First-principles data

Compound	Symmetry	System	Functional	Remark	Result
akimotoite (MgSiO3)	R-3	Re substituting for Mg, 1 in 14	HSE06	doubtful: it includes the strain energy of another functional's geometry	ΔE_sub 8.0 eV
Ag7Al2AuSb	#8	-	LDA	doubtful: it includes the strain energy of another functional's geometry	ΔE_f -0.1 eV/atom
CoFe2Mn	#187	-	r2SCAN	doubtful	ΔE_f 0.2 eV/atom
Co2Hf3Si4	#12	-	LDA	-	density of states N(E) averaged over approximately E_F ± 0.4 eV 0.574 states/eV per atom
AgS2Y	#62	neutral Vac(Ag), 32-atom simulation cell	HSE06	doubtful: the k-mesh, or the interpolation on it, may be too coarse	calculated largest energy gap near the Fermi level 3.210 eV
ordered CoAs0.25Sb0.75	#25	-	r2SCAN	-	unit-cell parameter a 3.768 Å; lattice parameter b 5.126 Å; lattice constant c 6.538 Å
Co2FeMn	#119	-	r2SCAN	-	density of states N(E) averaged over approximately E_F ± 0.4 eV 0.939 states/eV per atom; spin polarization near E_F -48.76 %; maximum spin magnetic moment on a single atom 3.244 μB
Cu3Pt4Sn(100) slab	#139	4.0 Å thick layer	PBEsol	-	E_vac − E_F 5.0 eV
Mo3S6Se2V	#187	Sb(Mo) (site 2 of 2), substitution level 1/9	HSE06	doubtful: the moment doesn't fit the electron count, so bands are partly filled on this k-mesh	calculated gap between the highest occupied and lowest unoccupied levels 0.000 eV; total spin magnetic moment of the cell 3.556 μB; maximum spin magnetic moment on a single atom 1.241 μB
In3Ir2TiZr2(010) slab	#38	19.3 Å thick layer	MS-B86bl	-	density of states N(E) averaged over approximately E_F ± 0.2 eV 0.544 states/eV per atom
AgBa2In4Pd3	#21	neutral Vac(Ba), 30 atoms per supercell, pure elements as reference	r²SCAN+SOC	doubtful: it includes the strain energy of another functional's geometry	ΔE_f 3.1 eV
Co2AlSi2	P-3m1	Ti substituting for Al, 1 in 6	r²SCAN+SOC	doubtful: it includes the strain energy of another functional's geometry	ΔE_sub 0.0 eV
Pu2Pd2In	P4/mbm	-	LDA	not the ground state	net magnetization 2.1 μB per atom
InAl2P3	R3	neutral P vacancy (site 1 of 4), 48-atom cell, from the pure elements	HSE06	doubtful: it includes the strain energy of another functional's geometry	ΔE_f 5.3 eV
Ba3Cu2Fe2O5Se2	Fmmm	Mg substituting for Cu, 1 in 4	r²SCAN+rVV10	not the ground state	ΔE_sub -1.6 eV
TiNiSi	P-62m	(10-10) surface, 15.7 Å film	HISS	-	density of states N(E) averaged over approximately E_F ± 0.2 eV 0.344 states/eV per atom
InAlSb2	R3m	-	PET-OMat-S+D3(BJ) (machine-learned potential)	-	ΔE_f 0.0 eV/atom
LaMgSb2	#129	neutral Vac(La), 64-atom simulation cell	r2SCAN	-	avg. 1NN radial relaxation around the defect (+ outward, − inward) -0.011 Å; largest host-atom relaxation distance 0.106 Å
PbSe4Zn3	#221	-	PBEsol	-	cell volume per atom 21 Å³ per atom
Zn7Se6Te	Imm2	neutral Zn vacancy (site 4 of 4), 28-atom cell, from the pure elements	PET-OMat-S+D3(BJ) (machine-learned potential)	-	ΔE_f 3.0 eV
CdNa2O4Pb	#10	neutral Vac(Na) (site 2 of 2), 32-atom simulation cell	r2SCAN	-	total spin magnetic moment of the cell 1 μB; maximum spin magnetic moment on a single atom 0.128 μB
AlCaGa2Mg(100) slab	#119	4.2 Å thick layer	HSE06	-	density of states N(E) averaged over approximately E_F ± 0.2 eV 0.362 states/eV per atom
ErPdSb	F-43m	Ir substituting for Pd, 1 in 8	PBEsol	-	unit-cell parameter a 6.504 Å; average bond length at the dopant site (8 nearest neighbors) 2.798 Å; ΔV_atom/V_atom -0.356 %
Mg8LaAg4	I4/mmm	-	HSE06	-	C33 95.99 GPa; C44 11.04 GPa; Hill-averaged Poisson ratio 0.351
Ga3NP2(010) slab	#44	16.4 Å thick layer	PBEsol+D3(BJ)	-	ionization potential (IP) 5.2 eV
In5As2Sb3	Cm	(010) surface, 6.7 Å film	LDA	-	electron affinity (EA) 4.6 eV
niobium dicarbide (NbC2)	#194	-	PBEsol	-	cell volume per atom 9 Å³ per atom
Ti2TaNbC2	P3m1	Hf substituting for Ta (site 1 of 2), 12.5% Hf	r2SCAN	-	unit-cell parameter a 3.093 Å; lattice constant c 19.76 Å; average bond length at the dopant site (3 nearest neighbors) 2.251 Å; ΔV_atom/V_atom 0.551 %
Co3IrPd2Y8	#6	-	HSE06	-	density of states N(E) averaged over approximately E_F ± 0.4 eV 0.431 states/eV per atom; formation energy referenced to the R-3m phases of Y4Ir2Pd and Y4Co2Pd 1.746 meV atom⁻¹
BiGdPd(110) slab	#216	11.8 Å thick layer	HSE06	-	density of states N(E) averaged over approximately E_F ± 0.2 eV 0.078 states/eV per atom; spin polarization near E_F 47.17 %; maximum spin magnetic moment on a single atom 7.096 μB
Ca2GaP3Pt7	#119	neutral O(i), 26-atom simulation cell	PBEsol	-	density of states N(E) averaged over approximately E_F ± 0.4 eV 0.339 states/eV per atom
LaNi6Si4	#187	neutral Vac(Si) (9-fold site), 33-atom simulation cell	PBEsol	-	density of states N(E) averaged over approximately E_F ± 0.4 eV 0.572 states/eV per atom